## RbTlMnF5 in Pmmm, no. 47
r²SCAN+U results
density: 4.85 g cm⁻³
decomposition energy ΔE_d (compound minus competing phases): -3 meV/atom

## Ba2YMoO6 in I4/mmm, no. 139
r²SCAN+U results
density: 6.19 g cm⁻³